Calculated properties

Calculations on randomly placed Al atoms on Ni sites in Ni2Al3 (space group P-3m1) (3.0 per 100 lattice sites, or 8% of the Ni sites) with LDA on PBEsol geometries yield a density of states at the Fermi level of 0.24 states/(eV atom).